DFT results

MgZn$_3$Se$_4$ in P$\bar{4}$3m, No. 215, Ir at the Zn position ($\mathrm{Ir_{Zn}}$), ordered alloy
functional: DFT (r2SCAN)
remark: the spin is unsure
number of unpaired electrons in the +2 charge state: 1
number of unpaired electrons in the +1 charge state: 2
number of unpaired electrons in the 0 charge state: 3
number of unpaired electrons in the -1 charge state: 2
local magnetic moment on the Ir atom in charge state +2, within its PAW sphere: 0.54 μ_B
local magnetic moment on the Ir atom in charge state +1, within its PAW sphere: 1.15 μ_B